{"formula": "HfO2 (polar orthorhombic Pca2₁) doped with Ni on 6.25% of the cation sublattice and charge-balanced by vacancies on 3.12% of O sites", "case": "σ = 0, single SQS configuration, Hf30Ni2O62", "xc": "r2SCAN+rVV10", "mean Bader charge of Ni [e]": 1.30, "mean Bader charge of Hf [e]": 2.72, "mean Bader charge of O [e]": -1.36}